Calculated properties

compound, system, method, remark, result
interstitial H near the interface of Al2O3 on 4H-SiC(0001), "5.2 Å into the 4H-SiC from interface 1, the Si face, (0001), of 4H-SiC against Al2O3, bonded to 1 C + 1 Si at charge +1, bonded to 4 Si at charge -1", DFT-HSE06, one site in one model, "total spin magnetisation in charge state 0 1 μ_B; IAO-based partial atomic charge on H at total charge 0 -0.01 e; max. Hirshfeld spin per atom (H, q = 0) 0.23 μ_B"
oxygen-vacancy–nitrogen complex near the amorphous SiO2/amorphous InGaZnO4 interface (model no. 2), 1.7 Å from interface 1 on the amorphous SiO2 side, DFT-HSE06, one site in one model, "total spin magnetisation in charge state 0 1 μ_B; N–Si bond length, the shortest bond of the N atom, in charge state 0 1.71 Å; IAO-based partial atomic charge on N at total charge 0 -0.79 e; max. Hirshfeld spin per atom (N, q = 0) 0.76 μ_B"
Ag on Se's site in free-standing monolayer 2H-WSe2, -, DFT-HSE06, "such sites, shapes and spins missed their lab check", total magnetic moment (spin only) in charge state +1 0.0 μ_B; shortest Ag–W interatomic distance at charge +1 2.85 Å; Bader charge on Ag (q = +1) 0.10 e; total magnetic moment (spin only) in charge state 0 1 μ_B; shortest Ag–W interatomic distance at charge 0 2.81 Å; Bader charge on Ag (q = 0) 0.08 e
substitutional In on the Mo site in freestanding 2H-MoSe2 monolayer, -, DFT-HSE06, "the spin is unsure; such sites, shapes and spins missed their lab check", total magnetic moment (spin only) in charge state +1 2 μ_B; total magnetic moment (spin only) in charge state 0 3 μ_B
O vacancy in the interfacial region of orthorhombic Hf0.5Zr0.5O2(100) on amorphous SiO2, "layer: amorphous SiO2, distance from interface 1: 0.6 Å, bonded atoms: 1 Hf + 1 Si", DFT-HSE06, one site in one model, total spin magnetisation in charge state 0 0.00 μ_B; closest Si···Hf approach across the vacancy at charge state 0 4.76 Å
Si on C's site near the interface of SiO2 on 4H-SiC(11-20), "0.3 Å into the 4H-SiC from interface 2, at a site bonded to 1 O + 3 Si", DFT-HSE06, one site in one model, "total spin magnetisation in charge state +1 1 μ_B; Si–O bond length, the shortest bond of the Si atom, in charge state +1 1.638 Å; IAO-based partial atomic charge on Si at total charge +1 0.67 e; max. Hirshfeld spin per atom (Si, q = +1) 0.28 μ_B"
single oxygen vacancy co-decorated with H and F near the amorphous Al2O3/amorphous InGaZnO4 heterointerface, 2.0 Å from interface 1 on the amorphous Al2O3 side, DFT-HSE06, one site in one model, total spin magnetisation in charge state +2 0.00 μ_B
a Ge dangling bond (backed by two Si and one Ge) near the interface of SiO2 on relaxed Si0.5Ge0.5(001), 0.9 Å into the Si0.5Ge0.5 from interface 1, DFT-HSE06, one site in one model, "total spin magnetisation in charge state +1 0.00 μ_B; Ge–Si bond length, the shortest bond of the Ge atom, in charge state +1 2.398 Å; IAO-based partial atomic charge on Ge at total charge +1 0.17 e"
single-atom Mo adsorbate on the S face of unsupported Janus 2H MoSSe monolayer, -, DFT-HSE06, "the same atoms are lower as another defect; such sites, shapes and spins missed their lab check", total magnetic moment (spin only) in charge state +1 5 μ_B; total magnetic moment (spin only) in charge state 0 4 μ_B
O dangling bond (backed by one Si) with added H near the interface of SiO2 on Si(001) (model 2), 3.8 Å from interface 2 on the amorphous SiO2 side, DFT-HSE06, one site in one model, total spin magnetisation in charge state 0 0.00 μ_B
C substituting for In in free-standing monolayer InSe, -, DFT-HSE06, "such sites, shapes and spins missed their lab check", total magnetic moment (spin only) in charge state +1 0.0 μ_B; shortest C–Se interatomic distance at charge +1 2.03 Å; Bader charge on C (q = +1) -0.68 e; total magnetic moment (spin only) in charge state 0 1 μ_B; shortest C–Se interatomic distance at charge 0 1.93 Å; Bader charge on C (q = 0) -0.74 e
V_O with 2 added H near the a-Al2O3/a-InGa3Zn2O8 interface, 4.9 Å from interface 1 on the amorphous InGa3Zn2O8 side, DFT-HSE06, one site in one model; the passivant doesn't stay bonded at the defect, "total spin magnetisation in charge state +3 1 μ_B; max. Hirshfeld spin per atom (In, q = +3) 0.29 μ_B"
an O vacancy with added H near the interface of amorphous Al2O3 on bixbyite In2O3(001), 5.2 Å into the amorphous Al2O3 from interface 1, DFT-HSE06, one site in one model, "total spin magnetisation in charge state +1 0.00 μ_B; H–Al bond length, the shortest bond of the H atom, in charge state +1 1.581 Å; IAO-based partial atomic charge on H at total charge +1 -0.28 e"
N dangling bond (backed by two Si) with S in place of the N near the interface of SiO2 on Si3N4, 6.0 Å from interface 2 on the amorphous Si3N4 side, DFT-HSE06, one site in one model, "total spin magnetisation in charge state 0 0.00 μ_B; S–Si bond length, the shortest bond of the S atom, in charge state 0 2.074 Å; IAO-based partial atomic charge on S at total charge 0 -0.35 e"
Re on W's site in free-standing monolayer WSi2N4, -, DFT-HSE06, "such sites, shapes and spins missed their lab check", total magnetic moment (spin only) in charge state +1 0.0 μ_B; shortest Re–N interatomic distance at charge +1 2.07 Å; Bader charge on Re (q = +1) 1.60 e; total magnetic moment (spin only) in charge state 0 1 μ_B; shortest Re–N interatomic distance at charge 0 2.07 Å; Bader charge on Re (q = 0) 1.62 e
Cl on S's site beside Cl on S's site in the same plane in free-standing monolayer 2H-WS2, -, DFT-HSE06, "such sites, shapes and spins missed their lab check", total magnetic moment (spin only) in charge state +2 0.0 μ_B; total magnetic moment (spin only) in charge state +1 1 μ_B; total magnetic moment (spin only) in charge state -1 1 μ_B